Computed values

compound, case, theory, remark, quadrupole coupling C_Q of ¹⁷O [MHz]
low-density a-InGaZnO4 (ρ = 5.53 g/cm³), "O atom (bonded to 3 In and 1 Zn; 3.68 Å from the defect) at interstitial H (charge -1; as a hydroxyl; nearest metals Ga at 2.4 Å, In at 2.6 Å, In at 2.8 Å, Ga at 2.8 Å and In at 2.8 Å)", LAK on r2SCAN geometries, "such values missed their lab check; a learned potential made the glass; the structure isn't a minimum in HSE06; metals trap two of the electrons, and in HSE06 such forms are almost never as stable as charge +1; includes a lasting rearrangement of the glass; the sign means little, as η is near 1", 3.67